{"compound": "Ti4AuC2As(11-20) surface", "space_group": "P-6m2", "system": "7.7 Å film", "method": "rMS-RPBEl", "remark": "doubtful: it includes the strain energy of another functional's geometry", "surface energy σ [J m⁻²]": 1.96}
{"compound": "PtNiCu2Al6", "space_group": "Cm", "method": "DFT-PBEsol", "near-Fermi-level density of states (DOS, window half-width ≈ 0.2 eV) [states/eV per atom]": 0.196, "Voigt–Reuss–Hill shear modulus [GPa]": 80.45, "Hill-averaged Young's modulus [GPa]": 200.9, "Voigt-Reuss-Hill Poisson ratio ν_VRH": 0.249, "aggregate compressional wave velocity VP [km/s]": 6.254, "vt (polycrystal) [km/s]": 3.617}
{"compound": "SrIrGaO6", "space_group": "P312", "method": "DFT-r2SCAN", "near-Fermi-level density of states (DOS, window half-width ≈ 0.4 eV) [states/eV per atom]": 0.645}
{"compound": "In2Ga3P4Sb", "space_group": "P1", "system": "neutral P-site vacancy (V_P) (site 2 of 4), 30-atom cell, from the pure elements", "method": "DFT (LDA)", "remark": "doubtful: it includes the strain energy of another functional's geometry", "formation enthalpy [eV]": 2.98}
{"compound": "Zn4SSe3", "space_group": "Cm", "system": "neutral Se vacancy (site 2 of 3), 32-atom cell", "method": "DFT-r2SCAN", "average outward displacement of the defect's nearest neighbors [Å]": -0.285, "displacement d_max of the most displaced host atom [Å]": 0.671}
{"compound": "CaAuF4", "space_group": "I4/mcm", "system": "neutral Ca-on-Au antisite (Ca_Au), 24-atom cell", "method": "DFT-r2SCAN", "remark": "doubtful: the average over energy may be far from the value at the Fermi level itself, and can even change the other way", "near-Fermi-level density of states (DOS, window half-width ≈ 0.4 eV) [states/eV per atom]": 0.332}
{"compound": "Ag8CuSn2", "space_group": "C2/m", "method": "DFT-r2SCAN", "near-Fermi-level density of states (DOS, window half-width ≈ 0.4 eV) [states/eV per atom]": 0.270}
{"compound": "AgNCO", "space_group": "R-3", "system": "neutral C-site vacancy (V_C), 24-atom cell, from the pure elements", "method": "DFT-r2SCAN", "formation enthalpy [eV]": 0.48}